Computed values

Compound	Space group	Functional	Remark	Volume per atom [Å^3/atom]
Zr3WN6	Cmc21	DFT-r2SCAN	-	12.5
Al2B2PSb3	P1, triclinic	DFT-r2SCAN	-	21.4
La4InSnGe4	P4/m	SevenNet-l3i5 (machine-learned potential)	-	26.6
ordered Ba0.375Sr0.625S	Amm2, orthorhombic	DFT-HSE06	-	29.4
Sc3SeTeS	C2/c, monoclinic	PET-OMAD-S (machine-learned potential)	-	20.3
NiAgCu2Al6	P3m1, trigonal	PET-OMat-S (machine-learned potential)	-	15.3
ScAg8	I4/mmm, tetragonal	DFT-PBEsol	-	17.1
MgZr5ScSn	Amm2, orthorhombic	DFT (LDA)	-	21.1
SrNiSiN	P4/nmm	DFT-r2SCAN	-	15.5
CuMnNiGeO6	R3, rhombohedral	DFT-r2SCAN	not the ground state	9.6
BaRh2Ge2	I4/mmm	r2SCAN+SOC	-	21.4
Ag5Cu3	R-3m, rhombohedral	DFT-r2SCAN	-	15.3